Calculated properties

r2SCAN run on CaAu2Zn3 in P6/mmm, (30-31) surface finished: surface energy = 1.01 J/m2
r²SCAN+rVV10 run on Ga3AlP4 in P-43m, no. 215, (331) surface (remark: may be polar) finished: surface energy = 1.34 J/m2
r2SCAN run on MnGe in P213, no. 198, (110) surface finished: surface energy = 0.87 J/m2
r2SCAN run on Bi5Fe2O12 in C2/m, no. 12, (100) surface finished: surface energy = 0.40 J/m2
r2SCAN run on orthorhombic Ag8SiS6, (001) surface finished: surface energy = 0.41 J/m2
r²SCAN+rVV10 run on NbAs in I41md, (103) surface finished: surface energy = 2.24 J/m2
r2SCAN run on CdIn2GeN4 in Pmn21, no. 31, (110) surface finished: surface energy = 1.40 J/m2
r2SCAN run on Ti3O2 in R-3c, no. 167, (10-11) surface finished: surface energy = 1.89 J/m2
r2SCAN run on Hf5O2N5 in C2/m, (31-3) surface finished: surface energy = 1.82 J/m2
PBEsol run on MnP-type NiSi in Pnma, no. 62, (111) surface, non-spin-polarized finished: surface energy = 1.94 J/m2
r2SCAN run on Sr2GeS4 in Ama2, (001) surface finished: surface energy = 0.48 J/m2
r²SCAN+rVV10 run on PbSnTeSe in R3m, no. 160, (11-20) surface finished: surface energy = 0.44 J/m2
r2SCAN run on Mg2Ge3O8 in C2/m, no. 12, (111) surface finished: surface energy = 1.03 J/m2
r2SCAN run on spinel CdAl2O4, (311) surface (remark: may be polar) finished: surface energy = 1.47 J/m2
r2SCAN run on Li2BaMg(PO4)2 in P-3, no. 147, (0001) surface (remark: may be polar) finished: surface energy = 2.27 J/m2
r2SCAN run on Bi4Ge3O12 in I-43d, no. 220, (110) surface finished: surface energy = 0.77 J/m2
r2SCAN run on Nb2Cr2C3 in C2/m, (31-1) surface finished: surface energy = 1.90 J/m2
r²SCAN+rVV10 run on Cu2SiSeS2 in Imm2, no. 44, (121) surface (remark: may be polar) finished: surface energy = 0.64 J/m2
r²SCAN+rVV10 run on LiBiSnTe3 in Imm2, no. 44, (011) surface finished: surface energy = 0.40 J/m2
r²SCAN+rVV10 run on V3SCl7 in P3m1, no. 156, (01-12) surface (remark: may be polar) finished: surface energy = 0.34 J/m2
r2SCAN run on Ni3RhZn4 in Pmmm, no. 47, (001) surface, non-spin-polarized finished: surface energy = 1.86 J/m2
r2SCAN run on Li2PdO3 in C2/m, no. 12, (001) surface finished: surface energy = 1.04 J/m2
r²SCAN+rVV10 run on In6TeO12 in R-3, no. 148, (0001) surface finished: surface energy = 1.03 J/m2
r2SCAN run on Th2Tl3 in P4/m, (100) surface finished: surface energy = 0.93 J/m2
r2SCAN run on kappa-phase Zr9Mo4O3, (10-10) surface finished: surface energy = 1.75 J/m2
r²SCAN+rVV10 run on CdSb2O6 in P-31m, (0001) surface (remark: may be polar) finished: surface energy = 1.91 J/m2
r²SCAN+rVV10 run on Ca2TeI2 in R-3m, no. 166, (0001) surface finished: surface energy = 0.09 J/m2
r2SCAN run on Pt7Cu in Fm-3m, no. 225, (111) surface finished: surface energy = 1.72 J/m2
r2SCAN run on MnFe5 in Amm2, no. 38, (104) surface finished: surface energy = 2.28 J/m2
r²SCAN+rVV10 run on wurtzite BeO in P63mc, no. 186, (21-30) surface finished: surface energy = 1.85 J/m2
r2SCAN run on Ba2YCu2CoO7 in Ima2, no. 46, (411) surface finished: surface energy = 1.06 J/m2
r2SCAN run on Gd2InSbO7 in Imma, no. 74, (011) surface finished: surface energy = 1.15 J/m2